DFT results

Ba2HfMoO6 [No. 139] by r²SCAN+U => magnitude of the spin contribution to the molybdenum magnetic moment in the presence of SOC 1.08 Bohr magnetons
MnNb2Te4 [No. 12] by r²SCAN => magnitude of the spin contribution to the manganese magnetic moment in the presence of SOC 4.25 Bohr magnetons
LiPbCrO4 [Imma] by r²SCAN+U => magnitude of the spin contribution to the chromium magnetic moment in the presence of SOC 2.44 Bohr magnetons
Pd7Au [No. 225] by r²SCAN => magnitude of the spin contribution to the palladium magnetic moment in the presence of SOC 0.32 Bohr magnetons, net spin moment with SOC 2.12 μB per formula unit